First-principles data

Crystal & Case & Theory & Remark & Result \\
\hline
Si(111) with one H on each top Si atom & etch step (*Si)SiF3 + HCl(g) → *SiH + SiClF3(g) (HCl breaking the last Si-Si back bond; once the site has reacted with 2 HF), 1.15 nm² cell & rev-vdW-DF2//r²SCAN+rVV10 & r2SCAN+rVV10 missed its lab check on barriers; a higher saddle may lie on the way; other bonds change too & activation energy from the adsorbed state 1.62 eV; energy of the TS referenced to the separated reactants 1.44 eV; Ea,rev (from the adsorbed products) 2.06 eV \\
hydroxylated α-cristobalite SiO2(101) with 4.9 single silanols per nm² & etch step (*O)3Si(OH) + FNO(g) → (*O)3SiF + OH(NO)(g) (FNO replacing OH), 1.63 nm² cell & HSE06-D3(BJ)//r²SCAN+rVV10 & r2SCAN+rVV10 missed its lab check on barriers; a lower path may exist & activation energy from the adsorbed state 0.78 eV; energy of the TS referenced to the separated reactants 0.40 eV; Ea,rev (from the adsorbed products) 1.30 eV; overall activation energy with desorption included, taken as the largest climb from any state to a later one 0.78 eV \\
2×1 reconstruction of the clean Si(001) surface & reaction SiH2Cl2(g) → SiHCl2* + H* (dissociative adsorption; SiHCl2 goes to the Ge atom and H to the Si atom) at neighbouring atoms of two dimers in one row (bare Si and bare Ge), 2.36 nm² cell & rev-vdW-DF2//r²SCAN+rVV10 & r2SCAN+rVV10 missed its lab check on barriers; the path was followed in a higher electronic state & activation energy from the adsorbed state 0.41 eV; apparent barrier referenced to separated reactants -0.03 eV; ΔE‡_rev 1.50 eV; overall activation energy, largest rise from any state to a later one 0.41 eV \\
a-Si3N4 with 4.3 NH2/nm² and 4.3 NH/nm² & reaction N-H* + SiH(NMe2)3 → N-SiH(NMe2)2* + HNMe2 (SiH(NMe2)3 = tris(dimethylamino)silane), 1.16 nm² cell & optB88-vdW//r²SCAN+rVV10 & r2SCAN+rVV10 missed its lab check on barriers; its edge-sharing tetrahedra may be unusually reactive; one patch of a glass that a learned potential made; the adsorbed and transition states count from slightly different forms of the surface; the slab has a lower form & activation barrier from the adsorbed state 1.30 eV \\
a-HfO2 with an OH site density of 6.7 sites/nm² & reaction O-H* + Hf(MeCp)2Me2 → O-Hf(MeCp)Me2* + MeCpH (Hf(MeCp)2Me2 = dimethylbis(methylcyclopentadienyl)hafnium) at a full inhibitor layer of aniline (bound by aniline + OH* → C6H6N* + H2O; 4.2 per nm²), 1.19 nm² cell & ωB97M-V//r²SCAN+rVV10 & not checked against measurements; crowded by its periodic images; from a constrained structure, not a true saddle; one patch of a glass that a learned potential made & activation barrier from the adsorbed state 6.76 eV \\
clean (100) surface of TiN & reaction [C6H3N3]H* + RuO4 → [C6H3N3]ORuO2(OH)* at a full inhibitor layer of benzotriazole (bound by benzotriazole → C6H4N3* + ½ H2; 5.0 per nm²), 1.78 nm² cell & r²SCAN+rVV10 & not checked against measurements; from a constrained structure, not a true saddle; the adsorbed precursor is ionized, so this holds only at about one per cell; the true top may be higher & activation barrier from the adsorbed state 0.70 eV \\